Computed values

When InGaZnO4 (space group R3m) doped with 3.1×10²¹ cm⁻³ Ta on 25% of the Ga sites (crystal with Ga and Zn in separate layers, periodic array of neutral dopants, at the undoped r2SCAN lattice, no spin-orbit coupling) is calculated with LAK on r2SCAN geometries (remark: not checked against measurements; dopant states pin the Fermi level, so the carrier count is an estimate), the tantalum character of the conduction band edge is 2.3 % and the Ec(minority spin) − Ec(majority spin) is 0.038 eV.
When β-phase Ga2O3 (C2/m) doped on Ga sites to Ta/(Ta + Ga) = 1.67 at.% (6.3×10²⁰ Ta atoms/cm³) (periodic array of neutral dopants, site beside 6 O, at the undoped r2SCAN lattice, no spin-orbit coupling) is calculated with r²SCAN (remark: not checked against measurements), the tantalum character of the conduction band edge is 2.9 % and the Ec(minority spin) − Ec(majority spin) is 0.027 eV.
We ran LAK on r2SCAN+rVV10 geometries on tantalum-doped 2H-MoSe2 (P63/mmc) at a doping concentration of 2.0×10²¹ cm⁻³ (12.5% of Mo sites) (bulk layered crystal, periodic array of neutral dopants, at the undoped r2SCAN+rVV10 lattice, no spin-orbit coupling) (remark: not checked against measurements) and found that its tantalum character of the conduction band edge is 1.6 % and its Ec(minority spin) − Ec(majority spin) is 0.023 eV.